Simulation summary

1. hydroxylated (-111) face of monoclinic-phase HfO2 bearing 2.3 terminal and 2.3 bridging OH groups per square nanometer, Cl atom (bonded to Sn; one of 2 alike) of intact adsorbed SnCl4, coverage 0.76 per nm²: HSE06 ΔSCF on r²SCAN+rVV10 geometries (remark: its lab check passed, but had no case like this; a bond of the surface opens) core-level Cl 2p3/2 binding energy (from the vacuum level of the adsorbate-free surface, calibrated to one measured line) 203.92 eV
2. β-Si3N4 (0001) with surface densities of 6.0 nm⁻² for NH2 and 6.0 nm⁻² for NH, Cl atom (in Cl4Si2; bonded to Si; one of 4 alike) of the adsorbed product of the step N-Si(SiCl3)Cl2* + H → N-Si(SiCl3)Cl* + HCl (earlier: Si2Cl6 binds at N-H and loses Cl as HCl; SiCl3 = trichlorosilyl), coverage 0.67 per nm²: HSE06 ΔSCF on r²SCAN+rVV10 geometries (remark: its lab check passed, but had no case like this; the product may have lower forms) core-level Cl 2p3/2 binding energy (from the vacuum level of the adsorbate-free surface, calibrated to one measured line) 204.55 eV
3. amorphous Ta2O5 surface with OH at an areal density of 4.7 nm⁻², Cl atom (bonded to Mo; accepting an H bond from O; Cl-Mo 2.42 Å) of intact adsorbed MoO2Cl2, coverage 0.79 per nm²: PBEsol ΔSCF on r²SCAN+rVV10 geometries (remark: its lab check passed, but had no case like this; one small patch, and a learned potential made the glass; the surface is metastable, as it has a lower form) core-level Cl 2p3/2 binding energy (from the vacuum level of the adsorbate-free surface, calibrated to one measured line) 202.86 eV
4. Al2O3(1-102) (α phase), fluorinated, with 8.2/nm² terminal and 8.2/nm² bridging F, Cl atom (bonded to Al of the surface) of reacted HfCl4 (split into Cl3Hf (on F) and Cl (on Al)), coverage 0.82 per nm²: HSE06 ΔSCF on r²SCAN+rVV10 geometries (remark: its lab check passed, but had no case like this; the surface is metastable, as it has a lower form; other products may be lower) core-level Cl 2p3/2 binding energy (from the vacuum level of the adsorbate-free surface, calibrated to one measured line) 207.88 eV
5. hydroxylated anatase TiO2(001) at a terminal OH coverage of 4.7 nm⁻², Cl atom (bonded to Mo, and to Ti of the surface) of intact adsorbed MoO2Cl2, coverage 0.78 per nm²: HSE06 ΔSCF on r²SCAN+rVV10 geometries (remark: its lab check passed, but had no case like this; the real surface's full reconstruction is left out) core-level Cl 2p3/2 binding energy (from the vacuum level of the adsorbate-free surface, calibrated to one measured line) 204.78 eV